Calculated properties

## VS (space group Pnma), +0.5% biaxial strain in the (001) plane
vdW-DF2 results
average DOS within approximately ±0.2 eV of the Fermi level: 0.815 states/eV per atom
strain energy: 0.170 meV/atom
half-trace of the in-plane stress tensor (compression negative): 0.955 GPa

## Ta₃W (space group Cmmm)
DFT (PBEsol) results
average DOS within approximately ±0.2 eV of the Fermi level: 1.035 states/eV per atom
⟨vF⟩: 5.076 10⁵ m/s
free-carrier plasma energy averaged over all directions: 7.699 eV
direction-averaged ρλ: 5.496 10⁻¹⁶ Ω m²